First-principles data

compound	symmetry	system	method	remark	result
Zn3SeTe2(10-10) surface	P63mc, hexagonal	3.6 Å slab	HSE12	-	E_vac − E_CBM 2.93 eV
ordered Hf0.2Ti0.8Te2	P-3m1, trigonal	neutral Ti vacancy (V_Ti) (site 1 of 2), supercell of 45 atoms	r2SCAN+D3(BJ)	-	mean density of states in a window of roughly ±0.4 eV centred on E_F 0.481 states/eV per atom
Pt5Ni	P-62m	(10-10) surface, 12.2 Å film	HSE06	doubtful: the cells may be in different spin or electronic states, so their differences needn't come from the stated change	net spin moment 0.57 μB per atom
AuIn	Cmcm	-	OFR2	-	mean density of states in a window of roughly ±0.2 eV centred on E_F 0.306 states/eV per atom; Fermi-surface average of v_F 11.13 10⁵ m/s
Ta4CdRh11	Amm2, orthorhombic	close dopant pair	r2SCAN	doubtful	defect pairing energy (negative when pairing is favourable) -0.221 eV
NbMn4P2(001) surface	P42/mnm, tetragonal	7.2 Å slab	HISS	-	mean density of states in a window of roughly ±0.4 eV centred on E_F 0.312 states/eV per atom
Au2Ag12In5	C2/m, monoclinic	-	PET-OMat-S (machine-learned potential)	-	G_VRH 14.26 GPa; Hill Young's modulus E_H 40.07 GPa; ν (Hill average) 0.405; v_L (polycrystal) 2.995 km s⁻¹; shear sound speed (polycrystalline) 1.198 km s⁻¹; Debye temperature (elastic) 149.1 K
KMgSbCl6	P312	(11-20) surface, 6.7 Å film	r2SCAN	-	valence band maximum below the vacuum level 7.49 eV
BaLaTi2O6	P4/mmm, tetragonal	-	PBEsol+DMFT	-	largest long-lived d-shell local moment in the paramagnetic state 0.198 Bohr magnetons; max. d-shell μ_inst 1.257 Bohr magnetons; ratio of the quasiparticle effective mass to the band mass 1.394
Mg3Pb5S8	Amm2, orthorhombic	neutral S vacancy (V_S) (site 6 of 6), vs. pure elements, 32 atoms/cell	r2SCAN+rVV10	-	E_form 3.02 eV
TaNbCrFe	P4mm, tetragonal	-	HSE06	-	calculated bandgap energy 0.00 eV
La2Au4GaSi3	P-4m2, tetragonal	Ge-for-Si substitution (Ge_Si) (4-fold site), 1 of 12 replaced	HSE06	-	mean density of states in a window of roughly ±0.4 eV centred on E_F 0.284 states/eV per atom
K4Cu2SbBi	Amm2, orthorhombic	Si-for-Sb substitution (Si_Sb), 1 of 4 replaced	DD-RSH-CAM	-	total magnetic moment per cell 1 Bohr magnetons; maximum site-projected spin moment 0.188 Bohr magnetons
In2Te	P-3m1	(0001) surface, 11.0 Å film	LDA	-	mean density of states in a window of roughly ±0.2 eV centred on E_F 0.439 states/eV per atom
Nb2Tl5S4Br9	C2/m, monoclinic	Cd-for-Tl substitution (Cd_Tl) (6-fold site), 1 of 10 replaced	PBEsol	-	calculated widest DOS gap near the Fermi level E_F 1.384 eV; calculated energy separation between the highest filled and lowest empty states 0.000 eV
BaAu2GaAl	I-4m2, tetragonal	-	r2SCAN	-	mean density of states in a window of roughly ±0.2 eV centred on E_F 0.516 states/eV per atom
Li2CaZrAs4	P4mm, tetragonal	Mg-for-Li substitution (Mg_Li), 25% Mg substitution	optB88-vdW	-	mean density of states in a window of roughly ±0.4 eV centred on E_F 0.252 states/eV per atom
Ti2HgBr4(010) surface	C2/m, monoclinic	8.6 Å slab	r2SCAN	-	valence band maximum below the vacuum level 4.36 eV
Ta4W2Mo3(10-10) surface	P-3m1, trigonal	11.7 Å slab	r2SCAN	-	E_vac − E_F 4.08 eV
Ti2VC3	I4/mmm	(100) surface, 4.5 Å film	PBEsol+DMFT	-	largest long-lived d-shell local moment in the paramagnetic state 0.120 Bohr magnetons; max. d-shell μ_inst 1.769 Bohr magnetons; ratio of the quasiparticle effective mass to the band mass 1.106
Cu2FeSiS4	Pmn21	In substituting for Si, 1 in 4	SOGGA11	doubtful: it includes the strain energy of another functional's geometry	energy of substitution 0.51 eV
RhPt2Cu5	I4/mmm, tetragonal	-	PBEsol	-	mean density of states in a window of roughly ±0.4 eV centred on E_F 0.843 states/eV per atom
CdIn2O4	I41/amd, tetragonal	vanadium-for-In substitution, 1 of 8 replaced	DD-r2SCANH	doubtful	calculated widest DOS gap near the Fermi level E_F 2.025 eV
K2NaScF6(100) surface	I4/m, tetragonal	8.9 Å slab	HSE06	-	surface formation energy 0.58 J m-2
Ti3Al7	P-1, triclinic	neutral antisite Al on the Ti sublattice (Al_Ti) (next to 10 Al and 2 Ti), 30-atom cell, Al-rich growth conditions	PET-MAD-S 1.6 (machine-learned potential)	-	E_form -0.04 eV
ordered In0.5Ga0.5Se0.5Te0.5	-	Pb-for-In substitution (Pb_In) in a sheet, 1 of 9 replaced	r2SCAN	-	calculated widest DOS gap near the Fermi level E_F 0.509 eV; calculated energy separation between the highest filled and lowest empty states 0.000 eV
Ti2VGe2(101) surface	P4/mbm, tetragonal	7.7 Å slab	rev-vdW-DF2	-	calculated bandgap energy 0.00 eV
ordered Al0.625Ga0.375Sb0.5As0.5	Cm, monoclinic	-	SCAN	doubtful: it includes the strain energy of another functional's geometry	formation energy per atom -0.15 eV per atom
MgLaPd2	R-3m	(11-20) surface, 9.0 Å film	r2SCAN	-	calculated bandgap energy 0.00 eV
ordered In0.125Al0.875N	Pm, monoclinic	O-for-N substitution (O_N) (site 2 of 8), 1 of 16 replaced	HSE06	doubtful: it includes the strain energy of another functional's geometry	energy of substitution 0.07 eV
MnNi6Ga	P-6m2	-	PBEsol	doubtful	density ρ 9.094 g cm⁻³; average nearest-neighbour interatomic distance 2.469 Å
Ta8W	I4/mmm, tetragonal	neutral interstitial N atom (N_i), 27-atom cell, W-rich growth conditions	r2SCAN	-	E_form -2.85 eV